r2SCAN run on Ni2CuSi4 (R-3m) finished: theoretical density = 5.28 g/cc, ΔE vs. competing phases = 30 meV per atom, cohesive energy per atom = 4.83 eV per atom, density of states at the Fermi level = 0.24 per eV per atom
r2SCAN+rVV10 run on GeAs2S5 (P-1) finished: volume = 26 Å^3/atom